First-principles data

According to r2SCAN meta-GGA, cubic Nb$_{6}$HgPb (space group Pm$\bar{3}$) has a total magnetic moment per atom of 0.00 Bohr magnetons per atom.
According to r2SCAN meta-GGA, BaP2TeO8 (space group C2/m) has a total magnetic moment per atom of 0.00 Bohr magnetons per atom.